## PdCu6 (space group R-3m), neutral Pd-on-Cu antisite (site 3 of 3), 28-atom cell
DFT-PBEsol results
density of states within about 0.4 eV of the Fermi level: 0.316 states/eV per atom

## HfNi2Si2 (space group I4/mmm), Al substituting for Ni, 1 in 10
DFT (r2SCAN) results
density of states within about 0.4 eV of the Fermi level: 0.413 states/eV per atom

## Ti2Pt3Zn (space group C2/m), (100) surface, 12.3 Å film
r2SCAN+rVV10 results
density of states within about 0.2 eV of the Fermi level: 0.559 states/eV per atom
spin polarisation near the Fermi level: 20.71 %
largest spin moment on one atom: 0.766 μB

## MgPtIn, (110) film, around 11 angstroms thick, outermost indium swapped out for lead
DFT (r2SCAN) results
calculated band gap: 0.00 eV

## CuIn4 (space group P4/nbm), (001) surface, 11.5 Å film
HSEsol results
calculated band gap: 0.00 eV

## orthorhombic Fe6Co3Pt4Ni3 (space group Cmmm), Ir-on-Co substitution (next to 8 Fe and 4 Pt), substituted fraction x = 1/6
r2SCAN+rVV10 results
remark: doubtful: it includes the strain energy of another functional's geometry
substitution energy: 0.05 eV

## LaRh2Zn5 (space group Immm)
DFT-PBEsol results
density of states within about 0.4 eV of the Fermi level: 0.462 states/eV per atom

## monoclinic Y2O3 (space group C2/m), Gd-on-Y substitution (site 2 of 3), substituted fraction x = 1/18
HISS results
calculated widest gap near the Fermi level: 6.427 eV
calculated gap between filled and empty levels: 6.427 eV
net spin moment of the cell: 7 μB
largest spin moment on one atom: 6.916 μB
measured: undoped Y2O3 (Ia-3): band gap 5.6 eV (approximate)

## InGaAsSb (space group P-4m2), P substituting for As (next to 4 Ga), 1 in 8
DFT (r2SCAN) results
substitution energy: 0.14 eV

## cubic Ti6Pt7Al16 (space group Fm-3m), Pb-on-Al substitution (13-fold site), substituted fraction x = 1/16
DFT (LDA) results
density of states within about 0.4 eV of the Fermi level: 0.362 states/eV per atom

## monoclinic ordered Mo2As2.5P0.5 (space group Cm)
DFT-PBEsol results
calculated band gap: 0.00 eV

## (101) tetragonal Sr2Sb2Te surface (space group I4/mmm), t_film = 12.5 Å
hybrid DFT (HSE06) results
calculated smallest direct gap: 0.325 eV

## 1T-TaS2, Ge-on-Ta substitution, substituted fraction x = 1/9
r2SCAN+D3(BJ) results
density of states within about 0.4 eV of the Fermi level: 0.381 states/eV per atom

## Ti3Cu4Si2 (space group P-62m), (10-10) surface, 10.5 Å film
vdW-DF3-opt2 results
remark: doubtful: it includes the strain energy of another functional's geometry
surface energy: 2.45 J/m²

## (010) monoclinic Ni3AgSn2Sb surface (space group Cm), t_film = 10.3 Å
DFT (r2SCAN) results
density of states within about 0.2 eV of the Fermi level: 0.603 states/eV per atom

## rhombohedral ordered InTe0.4Se0.4S0.2 (space group R3m), I-on-S substitution, substituted fraction x = 1/4
DFT (r2SCAN) results
substitution energy: 0.52 eV